Simulation summary

Formula; Symmetry; Theory; Result
TaMgNa3O5(12-2) surface; P-1, No. 2; r2SCAN+rVV10; γ_surf 1.2 J m-2
OsSb2O6; C2/c, No. 15; r2SCAN; volume per atom 13 A^3/atom
V3CeO9; P21/m, No. 11; HSE06; calculated minimum direct band gap 1.85 eV
Li2MgAs2; R-3m; r2SCAN+rVV10; "ρ_calc 3.62 g/cc; cohesive energy (E_coh) 2.89 eV/atom; DOS(EF) 0.014 per eV per atom"
GeV3OS4; C2/m; r2SCAN+rVV10; "largest atomic magnetic moment 1.80 μ_B; magnetization 0.00 T"
WNbS4; Pm, No. 6; r2SCAN+rVV10; "average discharge voltage to a 0.05 V cutoff vs. Li metal 1.48 V; specific capacity for lithium down to 0.05 V 529 mAh/g; volumetric change when discharged against lithium to a 0.05 V cut-off 92 %"
Ti4CN; P21/c, No. 14; r2SCAN+DMFT at 600 K with a fixed double counting; minimum of the magnetic-ion character at the VBM and at the CBM (DMFT, 0 if gapless or if the gap is set by a wide band) 0.00 %
CoVB4; R3m, No. 160; the RPA on the volume (on r2SCAN's orbitals); V0 (RPA) 8.02 A^3/atom
CrNi2Ir; P4/mmm; r2SCAN; magnetization M 0.4 μB/atom
molybdenum(V) sulfide; P1, No. 1; r2SCAN+rVV10; calculated minimum direct band gap 1.34 eV
IrMgBiNaO6; R3, No. 146; HSE06; volume per atom 12 A^3/atom
Sr15Ni5O24; Pmmm; r2SCAN; formation energy -2.4 eV/atom
VTi4O5; C2/m, No. 12; r2SCAN; "ρ_calc 5.04 g/cc; decomposition energy ΔEd (compound minus competing phases) 33 meV atom⁻¹; cohesive energy (E_coh) 6.44 eV/atom; DOS(EF) 0.20 per eV per atom"
BaB2C4; Cmcm, No. 63; r2SCAN; formation energy -0.3 eV/atom
cesium strontium iodide; Pnma, No. 62; HSE06; calculated minimum direct band gap 4.77 eV
BiPtTiO6; P21/c; r2SCAN+rVV10; "ρ_calc 8.56 g/cc; decomposition energy ΔEd (compound minus competing phases) 88 meV atom⁻¹; cohesive energy (E_coh) 5.12 eV/atom; DOS(EF) 0.37 per eV per atom"